Simulation summary

Formula  Symmetry  Theory  Bulk modulus [GPa]
rhombohedral La3Y2Se6  R-3m  r²SCAN+rVV10  43
C31H32BrN3O3  P1  r²SCAN+rVV10  12